Computed values

## Pt2Ge3 (space group Pnma), (001)-oriented surface, 9.3 Å film
optB88-vdW results
remark: doubtful: it includes the strain energy of another functional's geometry
surface energy: 1.32 J/m²

## Ti4ZrN5 (space group I4/m), (001)-oriented surface, 8.6 Å film
CHGNet 0.3.0 (machine-learned potential) results
surface energy: 0.74 J/m²